a-Ga-Zn-O (cation ratio Ga:Zn = 1:5), O atom (neighbours Zn at 1.92 Å (which has 4 O), Zn at 1.94 Å (4 O), Zn at 1.98 Å (4 O); 2.41 Å from the defect) at interstitial H (charge -1; as H on metal; nearest metals Zn at 1.7 Å, Zn at 1.7 Å, Zn at 2.2 Å, Zn at 2.8 Å and Zn at 3.4 Å) by r²SCAN (remark: not checked against measurements; a learned potential made the glass; usually not the lowest form at this charge; without the cell's charged background, about 0.2 eV higher per unit of positive charge; with the core hole its sign may differ) → initial-state contribution to the O 1s binding energy shift from the average over O atoms in the defect-free film -0.70 eV, initial-state ΔBE(O 1s) vs. the same atom without the defect -0.77 eV
gaseous NbF2Cl, name: chlorodifluoroniobium by G0W0@ωB97X-D3(BJ)//ωB97X-D3(BJ) (remark: not checked against measurements) → negative of the energy of occupied level 7 relative to vacuum, counted from the highest, degenerate levels grouped 15.5 eV, negative of the energy of occupied level 8 relative to vacuum, counted from the highest, degenerate levels grouped 16.0 eV, negative of the energy of occupied level 9 relative to vacuum, counted from the highest, degenerate levels grouped 16.3 eV, negative of the energy of occupied level 10 relative to vacuum, counted from the highest, degenerate levels grouped 17.0 eV, negative of the energy of occupied level 11 relative to vacuum, counted from the highest, degenerate levels grouped 24.4 eV, negative of the energy of occupied level 12 relative to vacuum, counted from the highest, degenerate levels grouped 35.6 eV
H/Ge(100)-(2×1) (two H per dimer, one on each atom), recoil ejection of GeH from the surface, kick along the outward normal to the group GeH as a whole, which has 3 Ge-Ge bonds to the surface and whose Ge lies 1.45 Å below the highest atom, 1.28 nm² cell at 0 K, one trajectory after a recoil of 8.04 eV by r2SCAN molecular dynamics → ΔE_pot at 121.57 fs 5.64 eV, ΔE_pot at 149.39 fs 5.95 eV, ΔE_pot at 181.88 fs 6.22 eV
a-Ga-Zn-O (cation ratio Ga:Zn = 1:1), Ga atom (bonded to 4 O; 3.09 Å from the defect) at an O vacancy with one H 4.0 Å away (charge -1; as H on metal; the missing O was bonded to 2 Ga and 2 Zn; the metals nearest to the vacant site are Ga at 1.3 Å, Zn at 1.8 Å, Zn at 2.1 Å, Zn at 3.2 Å and Zn at 3.4 Å) by r²SCAN (remark: such values missed their lab check; a learned potential made the glass; metals trap two of the electrons) → ⁷¹Ga quadrupole coupling constant (C_Q) -13.8 MHz, EFG asymmetry parameter η 0.41
thermal ALD of MoSi₂ by sequential MoBr₄ and then SiH₂I₂ exposures on Mo/Si-terminated tetragonal-phase MoSi₂(110), doses: 10 Pa for 2 s then 100 Pa for 10 s, with 5 s purges by a mean-field microkinetic model on optB88-vdW//rev-vdW-DF2 (worse than guessing on published processes) (remark: this model missed its lab check; growth from the precursor alone may be false; some by-products' volatility is assumed; self-limited growth; the amount may depend on the film's assumed reach; the outcome rests on a by-product's vapour pressure, which is very unsure) → net GPC (Mo, 400 °C) 20 atoms/nm², net GPC (Si, 400 °C) 41 atoms/nm²
α-Al₂O₃ (R-3c), substitutional Co on the Al site (CoAl), net spin 0 μB at charge 0 and 1 μB at charge -1, in a metastable form at charge -1 by r²SCAN (remark: a lower electronic state was found) → mass-weighted atomic displacement between the relaxed 0 and -1 charge states 1.42 amu^½ Å, maximum ionic displacement between the 0 and -1 charge states 0.12 Å
bare β-Si3N4(10-10), N atom (bonded to 2 C and Hf; one of 2 alike) of intact adsorbed Hf(NMe2)4, coverage 0.76 per nm² by r2SCAN on r2SCAN+rVV10 geometries (remark: at best metastable, as a reacted form is lower; a bond of the surface opens) → atoms-in-molecules (AIM) charge on N in the ground state -1.28 e, Bader atomic charge q(N) in the core-hole final state, hole charge counted -1.18 e, adsorbate Bader electron gain in the core-hole state (overstates charge transfer) 0.14, initial-state ΔBE(N 1s) range across like atoms (max − min) 0.29 eV
clean (110) surface of In₀.₅Ga₀.₅As, etch step *GaBr2 + Br2(g) → *GaBr2-Br + Br (on 1 As), where Br is shared with In (Br2 splitting its Br-Br bond; once the site has reacted with 2 Br2), 1.46 nm² cell by rev-vdW-DF2//r2SCAN+rVV10 (remark: not checked against measurements; a barrierless path may exist; a higher saddle may lie on the way; a lower path may exist; the alloy is an ordered stand-in; the reference surface relaxed to a lower form; the saddle covers only a later part of the step) → activation energy from the initial state 0.66 eV, ΔE_TS (relative to the separated reactants) -1.95 eV
In vacancy near the interface of pseudomorphic In₀.₅Ga₀.₅As on InP(001), 0.8 Å into the InP from interface 1, at a site bonded to 2 As + 2 P by TASK (remark: one site in one model; the defect moves or rebonds away from this site; not converged with the cell's size; the same calculation in HSE06 missed its lab check) → effective correlation energy U_eff at charge state +2 -0.42 eV, effective correlation energy U_eff at charge state +1 1.04 eV
aqueous reaction H15FSi10 (SMILES F[SiH]1[SiH]2[SiH2][SiH]3[SiH2][SiH]([SiH2]2)[SiH2][SiH]1[SiH2]3) + NH2OH → H18FNOSi10 (SMILES NO[SiH](F)[SiH]1[SiH2][SiH]2[SiH2][SiH2][SiH2][SiH]([SiH2]2)[SiH2]1), undissociated molecules at 1 mol/L in pure water, no explicit solvent by r2SCAN-D4/SMD//B3LYP-D4 (remark: checked against only a few measurements) → Δ_rG(25 °C) -48.2 kJ mol⁻¹
InGaZnO₄ (P2/m), W–Zn defect pair (WIn–ZnGa), with its cations ordered, on the In site with 6 O neighbours at a mean 2.19 Å, net spin 0 μB at charge +2 and 1 μB at charge +1 by HSE06 → mass-weighted atomic displacement between the relaxed +2 and +1 charge states 7.42 amu^½ Å, maximum ionic displacement between the +2 and +1 charge states 0.54 Å
bare Si(111), with adatoms and rest atoms (2×2), Cl atom (bonded to Si of the surface) of reacted BCl3 (split into BCl2 (on Si) and Cl (on Si)), coverage 0.65 per nm² by HSE06 ΔSCF on r2SCAN+rVV10 geometries (remark: not checked against measurements; the real surface's full reconstruction is left out; other products may be lower) → Cl 2p3/2 core-level shift (CLS) from the line of Cl bound to B in gas-phase BCl₃ -2.94 eV
an adlayer of EtCp on Al-terminated NiAl(100), 1.49 nm² cell by rev-vdW-DF2 (remark: not checked against measurements; a forced packing, past saturation) → adsorbate formation energy averaged over the layer, 5.4 nm⁻², with chemical potentials set by CH₄(g) and H₂(g) 6.77 eV
interstitial C near the interface between nitrided SiO₂ and the polar faces of 4H-SiC, 1.8 Å into the amorphous SiO2 from interface 1, the Si face, (0001), of 4H-SiC against nitrided SiO2, bonded to 1 C + 1 H at charge +2, bonded to 1 C + 2 Si at charge -2 by TASK (remark: one site in one model; its rebonding leaves an atom further out short of a bond; the defect moves or rebonds away from this site; not converged with the cell's size; the same calculation in HSE06 missed its lab check) → trap energy E_T − E_V for the +2/0 transition, with E_V of 4H-SiC 0.31 eV
amorphous Al₂O₃ film on amorphous SiO₂, O atom (bonded to 2 Si at 1.69 to 1.73 Å and 1 Al at 1.92 Å; 5.0 Å from the defect's centre; 2.6 Å into the amorphous SiO2 from the interface) at an O vacancy (charge +2; 0.5 Å into the amorphous Al2O3 from the interface) in a stack by r2SCAN ΔSCF on HSE06 geometries (remark: atoms' shifts narrowly missed their lab check; one small model of the interface; includes a wider rearrangement of the stack) → O 1s core-level shift relative to the same atom in the defect-free structure 2.30 eV
SiCl₄(ads) on TiSi₂(111) (C54 phase, Si-terminated, precovered with CH₃CH(CH₃)O at 3.7 × 10¹⁴ cm⁻²), 1.36 nm² cell by RPBE//rev-vdW-DF2 (remark: the same calculation in rev-vdW-DF2 missed its lab check on clean surfaces; the surface itself rearranges) → adsorption energy E_ads (negative = bound) 0.24 eV, change in E_ads with respect to the pristine surface (positive = less strongly bound) 0.02 eV
m-ZrO₂, substitutional Cr on the Zr site (CrZr), charge -2, spin 2, about C1 symmetry, nucleus: Zr with 7 O at 2.05 to 2.32 Å, 3.52 Å from the atom with the most spin by DD-PBE0 on HSE06 geometries (remark: hardly checked against measurements for such a metal; the isotropic part lacks core polarization) → Zr-91 spin-dipolar hyperfine constant A_dip (A∥ = A_iso + 2A_dip) -0.18 MHz
amorphous HfO₂ with a surface OH density of 6.7 nm⁻², reaction O-AlMeCl* + H2O → O-AlCl(OH)* + CH4 (co-reactant's ligand exchange; following O-H* + AlMe2Cl → O-AlMeCl* + CH4; the grafted Al is bonded to one O and one OH of the surface), 1.19 nm² cell by HSE06-D3(BJ)//r2SCAN+rVV10 (remark: one patch of a glass that a learned potential made) → calculated thin-slab band gap with surface states for the starting surface 5.29 eV, highest occupied orbital energy E_HOMO of the unreacted slab (vacuum level at zero) -7.07 eV, slab LUMO energy relative to vacuum before the reaction step -1.78 eV, calculated band gap E_g of the thin slab with surface states at the transition-state geometry 5.23 eV, calculated energy gap of the reacted thin slab including surface states once any gaseous product has left 5.34 eV, top of the slab's occupied states referenced to vacuum after the step once any gaseous product has left -6.82 eV
third transition state for Hf–O bond cleavage in HfF₃-OHf(OH)₃ (HfO₂ cluster model) by H₃PO₄ in water, 3 further explicit waters, etchant at 1 mol/L, a path on which the metal first binds the new group; at this point: Hf-O breaks by ωB97M-V/SMD//B3LYP-D4 → Hf(central)–O(leaving) Wiberg index 0.06, intrinsic atomic orbital partial charge on the central hafnium atom 1.92 e, intrinsic atomic orbital (IAO) charge of the departing oxygen -0.79 e
MoF₆ + SiI₃ → MoF₅ + SiFI₃ reaction with all species adsorbed on Si-terminated Mo₅Si₃(110) by harmonic transition-state theory on RPBE//rev-vdW-DF2 (remark: the path may rise further; a much lower path may exist; only an estimate, as no saddle converged; further bonds break past the saddle) → log10 of the forward rate constant in s⁻¹ at 200 °C, per site at unit coverages 3.9, log10 of the forward rate constant in s⁻¹ at 300 °C, per site at unit coverages 5.5, log10 of the forward rate constant in s⁻¹ at 400 °C, per site at unit coverages 6.7, log10 of the reverse rate constant in s⁻¹ at 300 °C, per site at unit coverages 4.3
amorphous indium gallium zinc oxide with an atomic ratio of In:Ga:Zn = 1:3:6, Zn atom (bonded to 4 O; 3.48 Å from the defect) at interstitial H (charge +1; as a hydroxyl; nearest metals Zn at 2.3 Å, Zn at 2.4 Å, Zn at 2.5 Å, Ga at 2.8 Å and Zn at 2.8 Å) by r²SCAN (remark: not checked against measurements; a learned potential made the glass; without the cell's charged background, about 0.2 eV higher per unit of positive charge; with the core hole its sign may differ) → initial-state contribution to the Zn 1s binding energy shift from the average over Zn atoms in the defect-free film 0.17 eV, initial-state ΔBE(Zn 1s) vs. the same atom without the defect 0.09 eV
an O vacancy near the interface of monoclinic ZrO2(001) on amorphous SiO2, 1.8 Å into the monoclinic ZrO2 from interface 2, at a site bonded to 3 Zr by HSE06 (remark: one site in one model; not converged with the cell's size; this method missed its lab check; includes rebonding) → vertical charge-transition level from +2 to +1, measured from the m-ZrO₂ valence-band maximum 5.26 eV, structural relaxation energy after vertical charging, q = +2 to q = +1 1.14 eV, vertical charge-transition level from +1 to +2, measured from the m-ZrO₂ valence-band maximum 2.45 eV, structural relaxation energy after vertical charging, q = +1 to q = +2 1.67 eV, ΔQ between the relaxed geometries of charge states +2 and +1 13.6 amu^½ Å
a-In-Ga-O (cation ratio In:Ga = 2:1), O atom (bonded to 2 In and 1 Ga; to 2 In and 2 Ga without the defect; 3.40 Å from the defect) at interstitial H (charge -1; as a hydroxyl; nearest metals In at 2.8 Å, In at 2.9 Å, Ga at 2.9 Å, In at 3.0 Å and In at 3.1 Å) by LAK on r2SCAN geometries (remark: such values missed their lab check; a learned potential made the glass; metals trap two of the electrons, and in HSE06 such forms are almost never as stable as charge +1; includes a lasting rearrangement of the glass; the sign means little, as η is near 1) → oxygen-17 quadrupolar coupling C_Q -4.40 MHz
amorphous indium gallium zinc oxide with an atomic ratio of In:Ga:Zn = 5:1:3, nearest metal to an H on metal at an O vacancy holding two H (charge +2) by r²SCAN (remark: such values missed their lab check, which had only other elements; a learned potential made the glass; some sites include a lasting rearrangement of the glass) → average absolute ¹¹⁵In quadrupole coupling constant C_Q over 5 sites occupied by In 235 MHz, minimum magnitude of the ¹¹⁵In quadrupolar coupling constant C_Q over 5 In sites 162 MHz, max abs(C_Q) for ¹¹⁵In over 5 sites where that atom is In 288 MHz, SD (1σ) of abs(C_Q) for ¹¹⁵In over 5 In sites 56 MHz
cubic ZnS, substitutional Na on the Zn site (NaZn), charge -1, atom: Zn with 4 S at 2.28 to 2.35 Å, 3.8 Å from the defect by r2SCAN ΔSCF (remark: such values missed their lab check, which had only other elements) → Zn 2p XPS chemical shift relative to the defect-free host -0.46 eV, Zn 2p initial-state CLS vs. defect-free bulk -0.45 eV, final-state contribution to the Zn 2p core-level shift relative to the perfect crystal -0.01 eV
α-cristobalite SiO2(101) with 4.9 NH2 per nm², etch step (*O)2SiF2 + H2O(g) → (*O)SiF2(OH) + *OH (H2O breaking the Si-O back bond; once the site has reacted with 1 HF), 1.63 nm² cell by transition-state theory on HSE06-D3(BJ)//r2SCAN+rVV10 (remark: r2SCAN+rVV10 missed its lab check on barriers; the surface is metastable, as it has a lower form) → base-10 logarithm of the reaction rate in s⁻¹ per unoccupied site, starting from the gaseous reactant at 1 Torr and 25 °C -13.7, base-10 logarithm of the reaction rate in s⁻¹ per unoccupied site, starting from the gaseous reactant at 1 Torr and 250 °C -7.2, base-10 logarithm of the reaction rate in s⁻¹ per unoccupied site, starting from the gaseous reactant at 1 Torr and 600 °C -3.7, base-10 logarithm of the first-order rate constant in s⁻¹ for reaction of the adsorbed reactant at 25 °C -10.5, base-10 logarithm of the first-order rate constant in s⁻¹ for reaction of the adsorbed reactant at 250 °C -1.3, base-10 logarithm of the first-order rate constant in s⁻¹ for reaction of the adsorbed reactant at 600 °C 3.5
ordered In₀.₁₂₅Al₀.₈₇₅N (Cm), substitutional Re on the Al site (ReAl), an ordered alloy, on the 4b site with 4 N neighbours at a mean 1.90 Å, with the pure elements as reservoirs by HSE06 (remark: a hybrid suits this metal reservoir poorly; not checked against measurements) → defect formation energy ΔH_D,q (q = 0, E_F = E_V) 6.82 eV, defect formation energy ΔH_D,q (q = -1, E_F = E_V) 10.72 eV
initially bare Si0.5Ge0.5(100), with buckled dimers (p(2×2)), after adsorbing 19.6 O per nm², removal of one surface atom as GeO(g), 1.23 nm² cell by RPBE//r2SCAN+rVV10 (remark: not checked against measurements; a rebuilt layer, which a real surface needn't reach; an upper bound; one random arrangement of the alloy) → energy required for removal at the least strongly held site found, any ligands being taken from the surface 2.58 eV
porous low-k organosilicate glass (SiCOH) with two methyl groups per three Si atoms (simulated as Si₂₇C₁₈O₄₅H₅₄), reaction Si-CH3 + HBr → Si-Br + CH4 of one molecule with one Si-CH3 bond, at one 1.84 Å bond picked as typical, with the attacked Si bonded to 3 O and 1 C, and the leaving C to 3 H and 1 Si at angles of 110°, 111° and 112° to the bond by PBE0-D3(BJ) on r2SCAN+rVV10 geometries (remark: the same calculation in r2SCAN+rVV10 missed its lab check on reaction energies; the glass is a bond-switching model) → reaction energy E_rxn (w.r.t. the isolated molecule and bare glass, by-product outgassed, negative if downhill) -1.01 eV
NiSi (Pnma), interstitial I (Iᵢ), most stable site, I taken from HI with release of H2 by RPBE on rescaled r2SCAN geometries (remark: not checked against measurements; the lowest interstitial has a host atom off its site, which may take a high barrier to reach; the small cell strains the interstitial, raising its energy) → solution energy E_sol excluding zero-point energy 6.57 eV, solution energy with zero-point vibrational energy (ZPVE) evaluated at the r2SCAN level 6.59 eV
SiO₂/Si(110) interface, O atom (bonded to 3 Si at 1.75 to 1.81 Å; 2.5 Å from the defect's centre; 0.4 Å into the Si from the interface) at interstitial H (charge +1; 0.1 Å into the amorphous SiO2 from the interface) in a stack by PBEsol ΔSCF on HSE06 geometries (remark: atoms' shifts narrowly missed their lab check; one small model of the interface; includes this model's interface dipole) → core-level shift (CLS) of O 1s from its mean binding energy inside the pristine (defect-free) amorphous SiO₂ 0.95 eV, O 1s core-level shift in the initial-state approximation, relative to the average for atoms inside the amorphous SiO₂ in the absence of the defect 2.36 eV, screening contribution to the O 1s binding-energy shift with respect to the average inside the a-SiO₂ without the defect -1.41 eV
gaseous Ni(C12H15N2Si)2 (C12H15N2Si has SMILES C[Si](C)(C)[N-]c1cccc2cccnc12), from the crystal with space group C2/c, 4 formula units per primitive cell by rev-vdW-DF2 → net dipole moment 3.04 D, average length of the Ni–N bonds 1.946 Å